Computed values

We ran PBEsol on Zn2Cd2S3Te (space group P3m1) and found that its volume per atom is 24 Å³ per atom.